A C atom (in C2H6In; bonded to 3 H and In; one of 2 alike) of the adsorbed product of the step InMe3 → InMe2* + Me* on uncovered (111) face of rhodium (θ = 1.01 nm⁻²) was studied in r2SCAN+rVV10 (remark: the product may have lower forms), where its C-H bond distance equals 1.09 angstrom, its C-In bond distance equals 2.18 angstrom and its height along the surface normal, measured from the adsorbate-free slab's topmost heavy atom equals 3.5 angstrom.
A C atom (in C4H10OSi; bonded to 3 H and C) of the adsorbed product of the step O-H* + O-Si(nPr)(OMe)2* → (O)2Si(nPr)(OMe)* + MeOH (earlier: Si(nPr)(OMe)3 binds at O-H and loses OMe as MeOH) on OH-terminated amorphous SiO2 (4.1 OH nm⁻²) (θ = 0.69 nm⁻²) was studied in r2SCAN+rVV10 (remark: one small patch, and a learned potential made the glass; the surface is metastable, as it has a lower form; the product may have lower forms), where its C-H bond distance equals 1.09 angstrom, its internuclear distance of the carbon-carbon bond equals 1.52 angstrom and its height along the surface normal, measured from the adsorbate-free slab's topmost heavy atom equals 4.3 angstrom.
Within r2SCAN+rVV10, a C atom (bonded to H and 2 C, and to Ir of the surface; C-C 1.42 to 1.49 Å, C-surface Ir 2.23 Å) of intact adsorbed pyrrole on (2×2) phase of fcc-site O on Ir(111) at 1/4 ML coverage (θ = 0.98 nm⁻²) (remark: a bond of the surface opens) is found to have a C-H bond distance of 1.08 angstrom and a height along the surface normal, measured from the adsorbate-free slab's topmost heavy atom of 1.0 angstrom.
Within r2SCAN+rVV10, a C atom (bonded to H, 2 C and Mg; one of 2 alike) of intact adsorbed MgCp2 on uncovered (110) face of molybdenum (θ = 0.89 nm⁻²) (remark: partly dissociated, with a bond stretched by over 18%) is found to have a C-H bond distance of 1.09 angstrom, a C-C bond length (min) of 1.38 angstrom, a largest bonded C–C distance of 1.46 angstrom, a C-Mg bond distance of 2.26 angstrom and a height along the surface normal, measured from the adsorbate-free slab's topmost heavy atom of 3.5 angstrom.
A C atom (bonded to H, 2 C and Mg, and to Ru of the surface) of intact adsorbed MgCp2 on Ru(0001) surface with a 1/4 ML p(2×2) oxygen adlayer in hcp hollow sites (θ = 0.99 nm⁻²) was studied in r2SCAN+rVV10 (remark: partly dissociated, with a bond stretched by over 18%), where its C-H bond distance equals 1.10 angstrom, its internuclear distance of the carbon-carbon bond equals 1.43 angstrom, its C-Mg bond distance equals 2.37 angstrom, its adsorbate–surface C–Ru bond length equals 2.57 angstrom and its height along the surface normal, measured from the adsorbate-free slab's topmost heavy atom equals 1.4 angstrom.
Within r2SCAN+rVV10, a C atom (bonded to H and 2 C) of intact adsorbed acetylacetone (enol) on OH-terminated amorphous Al2O3 (7.2 OH nm⁻²) (θ = 0.90 nm⁻²) (remark: one small patch, and a learned potential made the glass; the surface is metastable, as it has a lower form) is found to have a C-H bond distance of 1.08 angstrom, a C-C bond length (min) of 1.38 angstrom, a largest bonded C–C distance of 1.41 angstrom and a height along the surface normal, measured from the adsorbate-free slab's topmost heavy atom of 0.8 angstrom.
A C atom (in C5H14AlO; bonded to 3 H and Al; one of 2 alike) of reacted AlMe2(OiPr) (turned into C5H14AlO (with H from the slab, on O)) on O-terminated TiN(111) (1 ML of O on the sites of the next N layer, with H on one third of the O atoms) (θ = 1.08 nm⁻²) was studied in r2SCAN+rVV10 (remark: an idealized termination; other products may be lower), where its C-H bond distance equals 1.10 angstrom, its C-Al bond distance equals 1.97 angstrom and its height along the surface normal, measured from the adsorbate-free slab's topmost heavy atom equals 2.7 angstrom.
Within r2SCAN+rVV10, a C atom (in C2H5; bonded to 3 H and C) of reacted C2H4 (turned into C2H5 (with H from the slab, on Si)) on H/Si(100)-(2×1) (1 ML, one H per dimer atom) (θ = 0.85 nm⁻²) (remark: other products may be lower) is found to have a C-H bond distance of 1.09 angstrom, an internuclear distance of the carbon-carbon bond of 1.52 angstrom and a height along the surface normal, measured from the adsorbate-free slab's topmost heavy atom of 1.9 angstrom.
A C atom (bonded to 2 H and C) of gaseous 2,4-dimethyl-1,3-pentadiene (Hdmpd) (isolated-molecule calculation) was studied in r2SCAN+rVV10, where its C-H bond distance equals 1.08 angstrom and its internuclear distance of the carbon-carbon bond equals 1.34 angstrom.
A C atom (bonded to 3 H and C) of intact adsorbed EtOH on fluorinated monoclinic HfO2(-111), with 18.3 F per nm² (coverage 0.76 per nm²) was studied in r2SCAN+rVV10 (remark: the surface is metastable, as it has a lower form; a bond of the surface opens), where its C-H bond distance equals 1.09 angstrom, its internuclear distance of the carbon-carbon bond equals 1.51 angstrom and its height along the surface normal, measured from the adsorbate-free slab's topmost heavy atom equals 1.7 angstrom.
A C atom (in C9H21O3Ti; bonded to H, O and 2 C; one of 3 alike) of the adsorbed product of the step O-H* + Ti(OiPr)4 → O-Ti(OiPr)3* + iPrOH on hydroxylated anatase TiO2(001) at a terminal OH coverage of 4.7 nm⁻² (θ = 0.78 nm⁻²) was studied in r2SCAN+rVV10 (remark: the real surface's full reconstruction is left out; the product may have lower forms), where its C-H bond distance equals 1.10 angstrom, its C-O bond distance equals 1.44 angstrom, its internuclear distance of the carbon-carbon bond equals 1.52 angstrom and its height along the surface normal, measured from the adsorbate-free slab's topmost heavy atom equals 1.8 angstrom.
A C atom (bonded to 3 H and S) of intact adsorbed MeSH on pristine (001) facet of C54-type TiSi2 (θ = 0.64 nm⁻²) was studied in r2SCAN+rVV10 (remark: the thin slab distorts; the surface is metastable, as it has a lower form), where its C-H bond distance equals 1.09 angstrom, its C-S bond distance equals 1.82 angstrom and its height along the surface normal, measured from the adsorbate-free slab's topmost heavy atom equals 3.3 angstrom.